Simulation summary

When Cu4Zn2SiGeS8 (No. 6) is calculated with r²SCAN+rVV10, the E_form is -0.68 eV/atom.

When AlAsSiS (No. 156) is calculated with RPA@r²SCAN, the E_form is -0.65 eV/atom.

We ran r²SCAN on CaAuAl (No. 189) and found that its E_form is -0.70 eV/atom.

When RbLi2BN2 (No. 139) is calculated with RPA@r²SCAN, the E_form is -0.78 eV/atom.

We ran r²SCAN on tetragonal SrMoO4 and found that its E_form is -2.81 eV/atom. Measurements on it find a formation enthalpy of -370.3 kcal/mol (298 K).

We ran PET-OMAD-S (machine-learned potential) on Ca2PtPd (No. 225) and found that its E_form is -0.71 eV/atom.

We ran r²SCAN+D3(BJ) on CaSiPAs (No. 24) and found that its E_form is -0.76 eV/atom.

We ran MS2 on Cs3KTe2 (No. 115) (remark: doubtful: it includes the strain energy of another functional's geometry) and found that its E_form is -1.08 eV/atom.